Compound & Space group & System & Theory & Remark & Result \\
\hline
wurtzite indium mononitride & - & Cl replacing N, with the pure elements as reservoirs & r2SCAN with HSE06 band edges & an unsure finite-size correction; not converged with the cell's size; not checked against measurements & formation energy with the Fermi level at midgap -2.39 eV; defect charge state q (E$_{F}$ at midgap) 2 e \\
InAl$_{7}$N$_{8}$ & Cm & Zr replacing Al, an ordered alloy, on the 4b site with 4 N neighbours at a mean 1.90 Å, with the pure elements as reservoirs & HSE & a hybrid suits this metal reservoir poorly; not checked against measurements & formation energy with the Fermi level at midgap 0.19 eV; defect charge state q (E$_{F}$ at midgap) 1 e; formation energy at the VBM for charge state +1 -2.09 eV; formation energy at the VBM for charge state 0 2.14 eV \\
lead zirconate titanate 50/50 (Pb$_{2}$ZrTiO$_{6}$) & R3m & Bi replacing Pb, on the 3a site with 9 O neighbours at a mean 2.77 Å, with the pure elements as reservoirs & r2SCAN with HSE06 band edges & a lower state may be missing; not checked against measurements & formation energy with the Fermi level at midgap 0.39 eV; defect charge state q (E$_{F}$ at midgap) 1 e \\
zinc-blende indium monoantimonide & F-43m & Na interstitial, with the pure elements as reservoirs & r2SCAN+rVV10 with HSE06 band edges & an unsure finite-size correction; a lower state may be missing; not checked against measurements & formation energy with the Fermi level at midgap -0.70 eV; defect charge state q (E$_{F}$ at midgap) 1 e \\